Simulation summary

## lanthanum iron oxide (310) (Cmcm, #63)
r2SCAN meta-GGA results
surface energy: 0.8 J/m2

## stannite copper cobalt germanium sulfide
r2SCAN meta-GGA results
formation energy: -0.5 eV/atom

## Zr2AlN MAX phase (10-11)
r2SCAN meta-GGA results
work function: 3.9 eV

## Cu2MgGeSe4 (101) (Pc, #7)
r²SCAN+rVV10 results
remark: may be polar
surface energy: 0.6 J/m2

## Tl(OH)3 (R-3, #148)
r²SCAN+rVV10 results
density: 6.21 g/cm³
energy above competing phases: -3 meV/atom
cohesive energy: 3.55 eV/atom

## Ba3Sb2P4 (P21/c, #14)
r2SCAN meta-GGA results
formation energy: -0.9 eV/atom

## Be15Al4O21 (Cm)
PBE0 results
density: 3.27 g/cm³
energy above competing phases: 47 meV/atom

## ScMg2Si2 (Pmc21, #26)
r2SCAN meta-GGA results
volume: 19 Å³/atom

## Cm2ZrO5 (C2/c, #15)
r2SCAN meta-GGA results
largest altermagnetic splitting: 0.14 eV
mean altermagnetic splitting: 0.024 eV
lead of the best altermagnetic order over the best other: 0.3 meV per magnetic atom

## BaHfSeS2 (Pnma, #62)
r²SCAN+rVV10 results
magnetic moment: 0.0 μB/atom

## Mg3O2(SeO3) (P-1)
r²SCAN+rVV10 results
energy above competing phases: 86 meV/atom
cohesive energy: 4.77 eV/atom

## Cu2RuWO6 (P-1, #2)
r2SCAN meta-GGA results
volume: 11 Å³/atom

## HfTiSe3 (P21/m, #11)
r²SCAN+rVV10 results
largest atomic moment: 1.03 μB
magnetisation: 0.00 T
size of the spin polarisation at Fermi level: 0.00 %
lead of parallel spins over the best other order: -28.7 meV per magnetic atom

## BeB2C (C2)
a learned potential, on a structure that the potential relaxed and DFT didn't results
volume by a learned potential, on a structure that it relaxed and DFT didn't: 7.67 Å³ per atom
formation energy by a learned potential, on a structure that it relaxed and DFT didn't: 0.097 eV per atom
energy above rivals by a learned potential, on a structure that it relaxed and DFT didn't: 315 meV per atom

## Mn2InTiTe5 (P21/m, #11)
r²SCAN+rVV10 results
volume: 27 Å³/atom

## HfPt6In (Fm-3m)
r2SCAN meta-GGA results
volume: 16 Å³/atom